Formula	Functional	Remark	Result
isolated Ag adatom at the B-type step (triangular microfacet) on Re(0001)	transition-state theory on r2SCAN+rVV10	this method missed its lab check on barriers; only a scale, as the barrier is under 3 kT	terrace hopping rate per path at 100 °C 7.7e+10 s⁻¹; terrace hopping rate per path at 250 °C 1.7e+11 s⁻¹; terrace hopping rate per path at 400 °C 2.7e+11 s⁻¹
a single Co adatom at an A step (with a square microfacet) of Os(0001)	transition-state theory on RPBE with r2SCAN+rVV10's prefactor	the same calculation in r2SCAN+rVV10 missed its lab check on barriers	terrace hopping rate per path at 25 °C 6.3e+06 s⁻¹; terrace hopping rate per path at 100 °C 8.8e+07 s⁻¹; terrace hopping rate per path at 250 °C 1.8e+09 s⁻¹; terrace hopping rate per path at 400 °C 9.4e+09 s⁻¹
a single Au adatom at an A step (with a square microfacet) of Ti(0001)	transition-state theory on RPBE with PBEsol's prefactor	the same calculation in r2SCAN+rVV10 missed its lab check on barriers; only a scale, as the barrier is under 3 kT	terrace hopping rate per path at 250 °C 1.4e+11 s⁻¹; terrace hopping rate per path at 400 °C 2.4e+11 s⁻¹
Au/Nb(110), single adatom at a close-packed step	transition-state theory on PBEsol	the same calculation in r2SCAN+rVV10 missed its lab check on barriers	terrace hopping rate per path at 25 °C 290000 s⁻¹; terrace hopping rate per path at 100 °C 5.8e+06 s⁻¹; terrace hopping rate per path at 250 °C 1.8e+08 s⁻¹; terrace hopping rate per path at 400 °C 1.2e+09 s⁻¹
a single Zr adatom at a B step (with a triangular microfacet) of Ir(111)	transition-state theory on PBEsol with r2SCAN+rVV10's prefactor	the same calculation in r2SCAN+rVV10 missed its lab check on barriers	terrace hopping rate per path at 25 °C 2.2e+06 s⁻¹; terrace hopping rate per path at 100 °C 3.6e+07 s⁻¹; terrace hopping rate per path at 250 °C 8.7e+08 s⁻¹; terrace hopping rate per path at 400 °C 5.2e+09 s⁻¹
Al/Ta(110), single adatom at a close-packed step	transition-state theory on PBEsol	the same calculation in r2SCAN+rVV10 missed its lab check on barriers	terrace hopping rate per path at 25 °C 3.7e+06 s⁻¹; terrace hopping rate per path at 100 °C 6.2e+07 s⁻¹; terrace hopping rate per path at 250 °C 1.5e+09 s⁻¹; terrace hopping rate per path at 400 °C 9.1e+09 s⁻¹
isolated Mg adatom at the B-type step (triangular microfacet) on Pd(111)	transition-state theory on r2SCAN+rVV10 with PBEsol's prefactor	this method missed its lab check on barriers; the slab's magnetism may be an artefact; only a scale, as the barrier is under 3 kT	terrace hopping rate per path at 250 °C 3.3e+11 s⁻¹; terrace hopping rate per path at 400 °C 5.4e+11 s⁻¹
isolated Mg adatom at the B-type step (triangular microfacet) on Al(111)	transition-state theory on RPBE with r2SCAN+rVV10's prefactor	the same calculation in r2SCAN+rVV10 missed its lab check on barriers; only a scale, as the barrier is under 3 kT	terrace hopping rate per path at 25 °C 3e+11 s⁻¹; terrace hopping rate per path at 100 °C 4.7e+11 s⁻¹; terrace hopping rate per path at 250 °C 7.7e+11 s⁻¹; terrace hopping rate per path at 400 °C 1e+12 s⁻¹